Crystal, Symmetry, Functional, Remark, Highest zone-center phonon [cm-1]
AsIn6P5, No. 8, GFN1-xTB (tight binding), without LO-TO splitting, 343
AlGaIn2O6, No. 187, SevenNet-l3i5 (machine-learned potential), without LO-TO splitting, 678